Simulation summary

Yb4Ge3Si (Pmm2)
functional: DFT (r2SCAN)
interband ε2 (0.5 eV): 46
interband ε2 (0.75 eV): 31
interband ε2 (1 eV): 20
interband ε2 (1.25 eV): 13
interband ε2 (1.5 eV): 10
interband ε2 (2 eV): 9.3

Cs3Li2GaMo4O16 (I-42d)
functional: DFT (r2SCAN)
electron density of states mass: 3.4 m_e
effective density of conduction states at 300 K: 1.6e+20 per cm³
distance to the next conduction band: 0.01 eV
hole density of states mass: 27 m_e
effective density of valence states at 300 K: 3.4e+21 per cm³
distance to the next valence band: 0.00 eV

Ca2Zn2GeSi (P-6m2)
functional: DFT (r2SCAN)
nearest neighbours (Zn–Ge): 2.44 Å
nearest neighbours (Zn–Si): 2.44 Å
nearest neighbours (Ca–Zn): 3.19 Å

Li2Ti2Pt2GaAl (P-4m2)
functional: DFT (r2SCAN)
mean Bader basin volume (Li): 3.1 Å³
mean Bader basin volume (Ti): 10.7 Å³
mean Bader basin volume (Pt): 30.6 Å³
mean Bader basin volume (Ga): 16.3 Å³
mean Bader basin volume (Al): 8.3 Å³

LiYOTe (P4/nmm)
functional: DFT (r2SCAN)
field gradient Vzz (O): -0.05 ×10²¹ V/m²
field gradient's asymmetry (O): 0.00
quadrupole coupling size (O): 0.031 MHz
highest NQR line (O): 0.009 MHz
field gradient Vzz (Te): 3.62 ×10²¹ V/m²
field gradient's asymmetry (Te): 0.00

Hf3GeN2 (P63/mmc)
functional: DFT (r2SCAN)
interband ε2 (3 eV): 8.7
interband ε2 (5 eV): 4.4

NH4CaBr3 (Pnma)
functional: r2SCAN+rVV10
calculated least direct gap: 4.89 eV

La2Pt3GaGe4 (P-4m2)
functional: DFT (r2SCAN)
states at the Fermi level per eV per atom of its element (Ge 4p): 0.28

Ti2Nb4Al3C3 (C2/c)
functional: DFT (r2SCAN)
states at the Fermi level: 0.34 per eV per atom

K3Ce2PaS6 (C2/m)
functional: r2SCAN+rVV10
nearest neighbours (Pa–S): 2.79 Å
nearest neighbours (Ce–S): 2.89 Å
nearest neighbours (K–S): 3.16 Å

CoFeRh4S8 (F-43m)
functional: DFT (r2SCAN)
magnetisation: 0.049 T

La2O2Se (P-3m1)
functional: r2SCAN shifted to the HSE06 gap
refractive index at 589 nm (across c): 2.29
refractive index at 589 nm (along c): 2.34

BaFe2O(BO3)2 (R32)
functional: r2SCAN+U
nearest neighbours (B–O): 1.37 Å
nearest neighbours (Fe–O): 1.78 Å
nearest neighbours (Ba–O): 2.73 Å

Hf3AuGa3 (C2/m)
functional: DFT (r2SCAN)
nearest neighbours (Ga–Ga): 2.43 Å
nearest neighbours (Au–Ga): 2.50 Å
nearest neighbours (Hf–Ga): 2.77 Å

Cs3NaZn2F8 (P-3m1)
functional: hybrid DFT (HSE06)
calculated band gap: 7.4 eV

CuAu4 (I4/mmm)
functional: DFT (r2SCAN)
shear modulus: 20.3 GPa
Young's modulus: 58.4 GPa
Poisson ratio: 0.44
density: 17.3 g/cm³
hydrostatic bulk modulus: 155 GPa
universal anisotropy index: 3.4